Calculated properties

Ba₂Zn (space group #139) by r²SCAN with the coupling to phonons => r2SCAN electronic specific heat coefficient γ, including any spin-orbit correction 11.96 mJ/(mol K²)
BiO₂ (space group #15) by r²SCAN with independent particles and HSE06's gap, at long wavelengths => Δn(ω→0) in the IPA 0.179, static refractive index in the independent-particle approximation 2.36
Mg₂CdZn₂Te₅ (space group #5), temperature: 300 by r²SCAN+rVV10 => κ_L,c(300 K) from DFT (r2SCAN) + phonon BTE 6.12 W/mK
VB₂O₄ (space group #14), temperature: 300, grain: 50 by Boltzmann equation in r²SCAN+U+rVV10 => mean phonon Γ/ω at room temperature (r2SCAN+U BTE) 1.03 %, relative contribution of phonon coherences to the lattice thermal conductivity at room temperature (BTE, r2SCAN+U) 9.67 %
Dy₄AsS₃ (space group #221) by r2SCAN meta-GGA => formation energy per atom -2.19 eV per atom
MgAl₁₀O₁₆ (space group #160) by a fit to the RPA's screening (on r²SCAN's bands) => screening parameter μ 1.46 Å⁻¹
Mg₂CdTe₃ (space group #9) by HSEsol => ε_∞ 5.60, min ω_opt(Γ) 34 cm-1, highest Γ-point phonon frequency including LO–TO splitting 282 cm-1
jeppeite (K₂Ti₆O₁₃), gap: HSE06, wavelength: 589, thickness: 500 by r²SCAN with independent particles and HSE06's gap, where absorption reaches 1 per μm (remark: by direct transitions alone, 0.07 eV above the indirect gap) => absorption onset (α = 1 μm⁻¹) 4.61 eV
ordered UGa₁.₅Al₀.₅ (space group #194) by r²SCAN, for the best-conducting or the mean polarisation (remark: above a zero of ε1 at 0.32 eV that is too damped to count) => first plasmon energy E_p (best-conducting or mean polarisation) 14.83 eV
Ca2PrSi4 (space group Immm) by r2SCAN meta-GGA (remark: 4f moments left out) => net magnetic moment μ 0.00 μ_B/atom
Y₃Sb₅O₁₂ (space group #217) by r2SCAN meta-GGA => G-modulus 47 GPa, Young's modulus of elasticity 116 GPa
(101) SrPtZn surface (space group #62) by DFT-LDA => work function 2.70 eV
ordered In₀.₂Ga₀.₈ (space group #74) by r²SCAN, with independent particles => k (film, λ = 193 nm) 2.05, optical constant n of the film at a wavelength of 193 nm 0.15
(116) W₃Mo₄ surface (space group #139) by r2SCAN meta-GGA => surface formation energy 3.54 J m⁻²
YThN2 (space group P4/mmm) by phonons alone in r²SCAN, at 300 K => electron λ_mfp (300 K, r2SCAN) 10.8 nm
LiIr₃ (space group #44) by r2SCAN meta-GGA => net magnetic moment μ 0.00 μ_B/atom